compound  space group  system  functional  remark  result
monoclinic HfO2  P21/c  La on Hf's site next to interstitial H, charge -2  DFT (r2SCAN)  such values missed their lab check  initial-state O 1s binding-energy shift from the perfect crystal (one atom 3.0 Å from the defect's centre) -0.36 eV; initial-state O 1s binding-energy shift from the perfect crystal (one atom 3.2 Å from the defect's centre, the lower in value of 2 sorts there) -0.60 eV; initial-state O 1s binding-energy shift from the perfect crystal (one atom 3.2 Å from the defect's centre, the higher in value of 2 sorts there) -0.38 eV; initial-state O 1s binding-energy shift from the perfect crystal (one atom 3.4 Å from the defect's centre) -0.55 eV; initial-state O 1s binding-energy shift from the perfect crystal (one atom 3.5 Å from the defect's centre) -0.48 eV; initial-state O 1s binding-energy shift from the perfect crystal (one atom 3.7 Å from the defect's centre) -0.62 eV
zircon-type ZrSiO$_{4}$  -  N–P defect pair (N$_{\mathrm{O}}$–P$_{\mathrm{Si}}$), net charge -2 e  DFT (r2SCAN)  such values missed their lab check  initial-state O 1s binding-energy shift from the perfect crystal (one atom 3.5 Å from the defect's centre) -0.84 eV; initial-state O 1s binding-energy shift from the perfect crystal (one atom 3.8 Å from the defect's centre) -0.54 eV; initial-state O 1s binding-energy shift from the perfect crystal (one atom 4.4 Å from the defect's centre) -0.90 eV; initial-state O 1s binding-energy shift from the perfect crystal (one atom 4.6 Å from the defect's centre) -0.96 eV